Calculated properties

Experimentally, KTa0.5Nb0.5O3 (alloy) has a band gap of 3.6 eV. According to TPSS, K2 Nb1 O6 Ta1 (space group Fm$\bar{3}$m) has a calculated band gap of 1.96 eV.